Computed values

Compound	Space group	System	Functional	Remark	IP [eV]
InAl3P2Sb2	P3m1	(11-20) surface, 4.2 Å film	HISS+SOC	-	6.03
CaWO4 (calcium tungsten oxide)	P2/c	(010) surface, 5.8 Å film	HSE06	-	8.60
In2Al2AsSb3	P3m1	(11-20) surface, 6.6 Å film	r²SCAN	-	5.24
SrCaNCl	R3m	(11-20) surface, 3.7 Å film	HSE06	-	3.06
Ga5NP4	Imm2	(100) surface, 3.7 Å film	r²SCAN	-	6.01
Mo4S5Se2Te	Pm	sheet, 2 layers	r2SCAN+D3(BJ)-ATM+SOC	doubtful	4.82
InAl2PSb2	P3m1	(11-20) surface, 10.7 Å film	LDA	-	4.97
CsLiMgS2	I-4m2	(100) surface, 8.3 Å film	HSE06	-	5.67
LaLuO3 (lanthanum lutetium oxide)	P3m1	(11-20) surface, 5.6 Å film	r²SCAN	-	4.12
Al2Ge2O7	P21/c	(010) surface, 4.8 Å film	r²SCAN	-	7.92
LiSnBr3	P2_1/m	(010) surface, 8.6 Å film	PBEsol	-	6.14
CdGeN2 (cadmium germanium nitride)	I-42d	(110) surface, 8.6 Å film	r²SCAN	-	5.70
BaSnNb2O8	C2/m	(100) surface, 13.5 Å film	HSE03	-	6.74
ordered GaP0.2As0.8	Imm2	(100) surface, 6.0 Å film	LDA	-	5.32
Cs2CuAuI6	I4/mmm	(100) surface, 8.1 Å film	r²SCAN	-	6.09
ordered Sn0.5Ge0.5	P6_3/mmc	(10-11) surface, 10.9 Å film, hydrogen-capped	r2SCAN+SOC	-	4.52
Ge6SnSe8	-	neutral vacancy on the Se sublattice (V(Se)) (next to 2 Ge and 1 Sn) in a sheet, 30-atom cell	HISS	-	5.82
Ca2NF (calcium nitride fluoride)	Fd-3m	(001) surface, 9.9 Å film	PBEsol	-	2.96
Ca4GeS5	-	thin (100)-oriented layer, about 9 Å thick (on the ordered crystal's own axes), with Zn for the outermost Ca	AM05	-	5.14
Y2Te3 (yttrium sesquitelluride)	Fddd	(001) surface, 12.9 Å film	HISS	-	5.71
CsI2Br (cesium diiodobromide)	Pnma	(010) surface, 13.1 Å film	PBEsol	-	5.75
Cs2AuBr7	I4/mmm	(100) surface, 8.0 Å film	r²SCAN	-	6.66
HgZn2O3	Fdd2	(010) surface, 5.1 Å film	HSE06	-	6.57
BSe (boron monoselenide)	-	ultrathin sheet	PBEsol	-	5.61
BAs (boron monoarsenide)	-	thin (110)-oriented layer, about 12 Å thick	WC	-	5.13
HfSnSSe3	Pm	sheet, 3 layers	r2SCAN+rVV10	-	6.24
TiCl2	-	Zr substituting for Ti in a sheet, 1 in 12	LDA	-	4.48
GaAl2As3	Pmn2_1	(100) surface, 10.0 Å film	HISS	-	5.94
CsSbF4	C2	(100) surface, 11.3 Å film	r2SCAN+D3(BJ)-ATM	-	7.03
BeCN2	I-4m2	(100) surface, 5.9 Å film	LDA	-	6.15
Al2B2N3As	Cm	(010) surface, 6.6 Å film	HSE06	-	4.87
Rb2AuCuTe2	-	thin (100)-oriented layer, about 8 Å thick (on the ordered crystal's own axes), with K for the outermost Rb	HSE06	-	4.38